Calculated properties

formula & space group & system & functional & remark & result \\
\hline
OH/NH-terminated β-Si$_{3}$N$_{4}$(0001) with 6.0 OH nm⁻² and 6.0 NH nm⁻² & - & C atom (bonded to H, O and 2 C) of intact adsorbed AlMe2(OiPr), coverage 0.67 per nm² & HSE06 ΔSCF on r²SCAN+rVV10 geometries & its lab check passed, but had no case like this; the surface is metastable, as it has a lower form & C 1s BE (vs. E$_{vac}$ of the adsorbate-free surface, one-point calibration to experiment) 291.75 eV \\
a-Al$_{2}$O$_{3}$ between platinum (111) contacts & - & O atom (bonded to 5 Al at 1.97 to 2.13 Å; 4.7 Å into the amorphous Al2O3 from the electrode's outer plane) in a stack & PBEsol ΔSCF on r²SCAN geometries & atoms' shifts narrowly missed their lab check; one small model of the interface; the oxide's binding energies are probably too high & O 1s BE (vs. E$_{F}$, calibrated to one measured line) 530.95 eV \\
4H-SiC(0001):OH, with a 1:1 ratio of OH to top-layer Si atoms & - & ordered monolayer of the silanetriol C11H26O4Si (O-H* + R-Si(OH)3 → O-Si(OH)2R* + H2O, R = 11-hydroxyundecyl), 4.88 molecules per nm², 2 per cell & optB88-vdW on rev-vdW-DF2 geometries & this kind of calculation missed its lab check; on the hexagonally stacked one of this polytype's two terraces; such changes were mostly too negative; the silanes aren't cross-linked; the uncoated slab has two close forms, which differ in work function & work function shift relative to the uncoated surface, from the vacuum potential step in the absence of band bending 1.69 eV \\
the reaction SiH2Cl2* → SiH2Cl* + Cl* on Si-terminated CoSi2(111) precovered with 0.7 iPr-dad per nm² & - & 1.49 nm² cell, iPr-dad: 1,4-diisopropyl-1,4-diazabutadiene & rev-vdW-DF2 & this method missed its lab check on clean surfaces' barriers & activation energy from the adsorbed reactant 0.58 eV; reverse E$_{a}$ relative to isolated adsorbed products 1.47 eV; transition-state energy relative to the gas-phase reactant 0.14 eV \\
gaseous TeCl(OtBu) & - & name: (tert-butoxo)chlorotellurium & ωB97M-V without VV10//ωB97X-D3(BJ) & not checked against measurements & static electronic polarizability (α$_{xx}$ + α$_{yy}$ + α$_{zz}$)/3 16.1 Å³ \\
fluorinated bixbyite-phase In$_{2}$O$_{3}$(111), surface F density 10.1 nm⁻² & - & etch step *InF3 + *O + HF(g) + H2O(g) → *InF3-F + *O-H + H2O(g) (HF splitting its H-F bond over InF3 and O, with H2O as the proton's relay), at a site with one In that starts bonded to O at 2.09, O at 2.17, O at 2.29, F at 2.11, F at 2.16 and F at 2.24 Å, 1.78 nm² cell & r²SCAN+rVV10 & the surface has many forms, and lower ones may exist & In-F distance at the transition state (a bond that the reaction forms) 2.05 Å; O···H distance in the TS, shorter of the two bonds that form 1.09 Å; O-H bond length at the saddle point, longer of two new bonds 1.41 Å; scissile F–H bond length in the transition structure 1.28 Å; scissile O–H bond length in the transition structure 1.09 Å \\
bare monoclinic HfO2(-111) & - & reaction MgCp2 → Mg(C5H5)* + C5H5* (dissociative adsorption), 1.31 nm² cell & transition-state theory on HSE06-D3(BJ)//r²SCAN+rVV10 & r2SCAN+rVV10 missed its lab check on barriers; a lower path may exist & log10 surface reaction rate constant (s⁻¹, from the adsorbed state, 100 °C) 9.1; log10 surface reaction rate constant (s⁻¹, from the adsorbed state, 200 °C) 9.9; log10 surface reaction rate constant (s⁻¹, from the adsorbed state, 300 °C) 10.3; log10 surface reaction rate constant (s⁻¹, from the adsorbed state, 400 °C) 10.7 \\
Zr replacing Cu at the (112)[1$\bar{1}$0] STGB in θ-CuAl$_{2}$ & - & one solute atom per 0.83 nm² & RPBE & not checked against measurements; may depend strongly on the coverage; the fracture surfaces are metastable & change in Griffith work of interfacial separation per solute atom (Rice-Wang, negative if embrittling), solute at the energetically preferred site on either fracture surface -0.08 eV \\
polar Pca2₁ phase of ZrO$_{2}$ with 6.25 cat.% Ca and 6.25 cat.% W & - & stress-free, one quasi-random Zr28Ca2W2O64 cell, lowest unconstrained path found for polarization reversal in 32 formula units & r²SCAN & not checked against measurements & energy barrier to polarisation reversal, ΔE$_{b}$ 7.7 meV per formula unit \\
sinoite (Si$_{2}$N$_{2}$O) & - & F-on-O substitution (FO), net spin 1 μB at charge 0 and 0 μB at charge -1, in a metastable form at charge -1 & HSE06 & one charge is never the lowest (negative U); such values missed their lab check & emission linewidth at 0 K for hole capture by the -1 charge state 0.64 eV \\
amorphous oxide with a metal composition of In:Ga:Zn = 1:3:6 & - & Zn atom (neighbours O at 1.91, 1.98, 2.01 and 2.04 Å; nearest metal Ga at 2.87 Å; 2.41 Å from the defect) at interstitial H (charge +1; as a hydroxyl; nearest metals Zn at 2.4 Å, Zn at 2.4 Å, Zn at 2.5 Å, In at 2.8 Å and Ga at 2.8 Å) & HSE06 on r²SCAN geometries & such values missed their lab check; a learned potential made the glass; includes a lasting rearrangement of the glass & C_Q(⁶⁷Zn) -22.1 MHz; electric field gradient asymmetry parameter 0.66 \\
the reaction Al(CH3)2Cl* → Al(CH3)2* + Cl* on Al/Ir-terminated IrAl(110) precovered with 2.9 CH2CHCH2 per nm² & - & 1.02 nm² cell & rev-vdW-DF2 & this method missed its lab check on clean surfaces' barriers; the layer rearranges into a higher form than its reference, and a lower one may exist & activation energy from the adsorbed reactant 1.25 eV; transition-state energy relative to the gas-phase reactant -0.51 eV \\
gaseous RuBr2(CO)4 & - & name: dibromotetracarbonylruthenium & binary-encounter-Bethe (BEB) theory on Hartree-Fock orbitals with an ωB97M-V threshold & not checked against measurements & total ionization cross section at an incident electron energy of 10 eV 0.153 Å² \\
hydroxylated (101) face of α-cristobalite SiO$_{2}$ with 4.9 OH nm⁻² present as single silanols & - & band of the O-H stretch of hydrogen-bonded OH bonded to Si (one mode per cell) at the reacting site before the step Hf-O-H* + Ti(OMe)4 → Hf-O-Ti(OMe)3* + MeOH (earlier: HfCl4 binds at O-H and loses Cl as HCl, then H2O replaces the grafted group's Cl with OH, releasing HCl (three times)), 1.6 nm² cell & GGA-PBEsol & such values missed their lab check in r2SCAN+rVV10 & ν̃_harm 3110 cm⁻¹ \\
amorphous In-Zn oxide (In:Zn = 5:1) & - & In atom (bonded to 5 O; 2.74 Å from the defect) at an O vacancy holding two H (charge +2; as one H on metal and a hydroxyl; the missing O was bonded to 3 In; nearest metals In at 2.0 Å, In at 2.1 Å, In at 2.3 Å, Zn at 3.4 Å and In at 3.6 Å) & LAK on r²SCAN geometries & such values missed their lab check, which had only other elements; a learned potential made the glass & C_Q (e²qQ/h) of ¹¹⁵In -131 MHz \\
W2C & P-31m & Nb migration by the vacancy mechanism, on W's site, paired with a vacancy of W, rich limits set by the pure elements or spontaneous vacancies, ignoring other compounds & RPBE on r²SCAN geometries & the same calculation in r2SCAN missed its lab check; diffusion in real samples may be far faster & activation energy of diffusion with equilibrium vacancies, W-rich 4.37 eV; activation energy of diffusion with equilibrium vacancies, C-rich 4.32 eV \\
Fe on Ga's site with added H near the interface of amorphous HfO2 on amorphous InGaZnO4 & - & 2.9 Å into the amorphous InGaZnO4 from interface 1 & r²SCAN & one site in one model; this method missed its lab check & relaxed O-H bond length, charge +1 0.983 Å; ν̃_harm(O-H), charge state +1 3383 cm⁻¹; O-H stretching-mode wavenumber including anharmonicity, charge state +1 3113 cm⁻¹; harmonic O–D stretching frequency, charge state +1 2463 cm⁻¹; anharmonic stretch wavenumber of the O-D bond, charge +1 2321 cm⁻¹ \\
adlayer of dmbd on Al/Ru-terminated RuAl(110) & - & 1.01 nm² cell, dmbd: 2,3-dimethylbutadiene & RPBE//rev-vdW-DF2 & not checked against measurements & mean adsorption energy (per adsorbate, negative for favorable adsorption) at a surface density of 1.0 nm⁻² -0.76 eV; mean adsorption energy (per adsorbate, negative for favorable adsorption) at a surface density of 2.0 nm⁻² -0.20 eV; mean adsorption energy (per adsorbate, negative for favorable adsorption) at a surface density of 3.0 nm⁻² 0.50 eV \\
H-passivated Ge(111) & - & reaction GeH3SiH3(g) + H* → SiH3* + GeH4(g) (exchange with a surface group; the two bonds swap partners) at a surface Ge atom, 1.25 nm² cell & r²SCAN+rVV10 & - & ΔE$_{ZPE}$ of the intrinsic activation barrier (adsorbed state → TS) -0.06 eV; ZPE contribution to the saddle-point energy relative to the separated reactants -0.03 eV; change in the pre-reaction adsorption energy on including ZPE 0.02 eV; change in zero-point energy from the separated reactants to the separated products -0.01 eV \\
gas-phase ion-pair formation e⁻ + Ru(vtms)(CO)3 → Ru(vtms)(CO)2⁻ + CO⁺ + e⁻ & - & vtms: vinyltrimethylsilane & B2GP-PLYP-D3(BJ)//ωB97X-D3(BJ) & not checked against measurements & E$_{th}$ (thermochemical, 0 K) 13.98 eV \\
an adatom of Si on free-standing monolayer 1T-SnS2 & - & - & rev-vdW-DF2 & a further charge may be stable & stable defect charge q (E$_{F}$ = midgap) 1 e \\
Rh(111) (clean) & - & band of the umbrella of CH3 bonded to Al and Rh (one mode per cell) at the reacting site before the step Cl* + AlMe2* → AlMe2Cl (earlier: AlMe2Cl monomer dissociates at its bond to Cl), 1.0 nm² cell & GGA-PBEsol & such values missed their lab check in r2SCAN+rVV10 & ν̃_harm 1148 cm⁻¹ \\
gas-phase abstraction Ru(CH3)Cp(CO)2 + Cl → Ru(CH2)Cp(CO)2 + HCl & - & - & PBE0-D3(BJ)//ωB97X-D3(BJ) & the same calculation in ωB97M-V missed its lab check on transition metals' reaction enthalpies & reaction enthalpy ΔH$_{r}$ (298 K) -20.3 kJ/mol \\
intact Si-O bond near the HfO$_{2}$/Si interface on the (001) face & - & 0.4 Å into the Si from interface 1, the upper (001) face of Si against HfO2, total charge 0, reaction: Si-O + H2O → Si-OH + H-O & HSE06 & one path at one site in one model; the bonds that change differ from those named; not checked against measurements & forward reaction barrier 1.42 eV; E$_{TS}$ − E$_{FS}$ 0.86 eV; total-energy change from initial to final state 0.56 eV \\